DFT results

Calculations on a (10-10)-oriented LaScNiP2 surface in P63mc (3.5 Å film) with PBEsol+DMFT yield a maximum long-time d-shell magnetic moment in the paramagnetic phase of 0.134 Bohr magnetons and a max. instantaneous d moment of 1.010 Bohr magnetons.
With HISS, we obtain for TiClI2 in Ama2 a largest atomic spin magnetic moment of 0.907 Bohr magnetons.
With r2SCANh, we obtain for a Se_Br center (site 2 of 3) in CuFeBr3I in P1 (1 in 12) a largest atomic spin magnetic moment of 3.887 Bohr magnetons.
Calculations on a (10-11) film of Ti4Mo3 (about 11 Å thick ({433} on the underlying cubic axes), with Hf for the outermost Ti) with PBEsol yield a work function φ of 3.17 eV.
Calculations on a Te_Se center (site 1 of 2) in 4Hb-TaSe2 (1 in 24) with rVV10 yield an energy of substitution of 0.78 eV.
Calculations on an Ag_Cd center (site 3 of 4) in MgCd4ZnTe6 in P3m1 (1 in 12) with HSE06 (remark: doubtful) yield a theoretical width of the largest electronic gap close to E_F of 1.528 eV, a total spin moment per cell of 0.000 Bohr magnetons and a largest atomic spin magnetic moment of 0.000 Bohr magnetons.
Calculations on a Se_S center (site 2 of 4) in VSn2NbS8 in P2/m (1 in 16) with rVV10 yield a density of states N(E) averaged over approximately E_F ± 0.4 eV of 0.326 states/eV per atom, a DOS spin polarization near E_F of 62.46 %, a total spin moment per cell of 3.773 Bohr magnetons and a largest atomic spin magnetic moment of 1.498 Bohr magnetons.
With r2SCAN, we obtain for a Ba_K center in K2LiCrF6 in Fm-3m (1 in 8) a lattice parameter a of 7.983 Å, an average distance from the impurity site to the 12 nearest atoms of 2.780 Å and a volumetric strain based on volume per atom of 2.197 %.
With r2SCAN, we obtain for a Se_In center in wolframite-type InVO4 in P2/c (1 in 8) a theoretical width of the largest electronic gap close to E_F of 1.547 eV and a theoretical highest occupied to lowest unoccupied eigenvalue gap of 0.490 eV.
Calculations on a (001)-oriented YFe4Sn6 surface in I-42m (14.1 Å film) with PBEsol (remark: doubtful) yield a density of states N(E) averaged over approximately E_F ± 0.2 eV of 0.763 states/eV per atom, a DOS spin polarization near E_F of -14.28 % and a largest atomic spin magnetic moment of 1.880 Bohr magnetons.
Calculations on Pt substituting for Rh in HfRh2Zn in Fm-3m (1 in 16) with PBEsol yield a density of states N(E) averaged over approximately E_F ± 0.4 eV of 0.358 states/eV per atom.
With LDA, we obtain for the (110) surface of Nb2WMo in F-43m (4.5 Å film) (remark: doubtful) a density of states N(E) averaged over approximately E_F ± 0.2 eV of 0.961 states/eV per atom.
With HSE06, we obtain for Zn2InAl2 in I4/mmm (remark: doubtful: it includes the strain energy of another functional's geometry) an E_form of 0.08 eV atom⁻¹.
Calculations on a (11-20)-oriented Ru2CoNi surface in P-6m2 (7.8 Å film) with HSE06 (remark: doubtful) yield a work function φ of 4.14 eV.
With r2SCAN, we obtain for Ge substituting for Sb in HgSbP in P3m1 (1 in 9) (remark: doubtful: it relaxed to a cell whose proportions differ from the given one's by over 8%) a density of states N(E) averaged over approximately E_F ± 0.4 eV of 0.268 states/eV per atom.
Calculations on a Sb_P center in Pu4As3P in Pm-3m (1 in 4) with SevenNet-l3i5 (machine-learned potential) yield an energy of substitution of 0.78 eV.
With vdW-DF3-opt1, we obtain for HfZrAu2Ge4 in P4mm a density of states N(E) averaged over approximately E_F ± 0.4 eV of 0.431 states/eV per atom.
With HSE12, we obtain for Te4O9 in R-3 a theoretical width of the largest electronic gap close to E_F of 3.905 eV and a theoretical highest occupied to lowest unoccupied eigenvalue gap of 3.905 eV.
Calculations on a Zn_Hg center in HgGeSe in P3m1 (1 in 9) with r2SCAN yield a density of states N(E) averaged over approximately E_F ± 0.4 eV of 0.058 states/eV per atom.
With r2SCAN+rVV10, we obtain for the (010) surface of Sc2Ag2SnS6 in C2/m (11.2 Å film) an electron affinity of 4.33 eV.
With PBEsol, we obtain for a v_Cu⁰ center in La2Ir2Cu in C2/m (30-atom cell) (remark: doubtful: it relaxed to a cell whose proportions differ from the given one's by over 8%) a density of states N(E) averaged over approximately E_F ± 0.4 eV of 0.620 states/eV per atom.
Calculations on a Pb_Ge center in MnCoGe in P63/mmc (1 in 12) with PBEsol+DMFT yield a maximum long-time d-shell magnetic moment in the paramagnetic phase of 2.848 Bohr magnetons and a max. instantaneous d moment of 3.163 Bohr magnetons.
Calculations on a Bi_Ti center in Ti2GeO6 in P42/mnm (1 in 8) with r2SCAN+D3(BJ) yield a theoretical width of the largest electronic gap close to E_F of 0.733 eV and a theoretical highest occupied to lowest unoccupied eigenvalue gap of 0.000 eV.
With rSCAN, we obtain for IrAl3 in P63/mmc a density of states N(E) averaged over approximately E_F ± 0.4 eV of 0.196 states/eV per atom.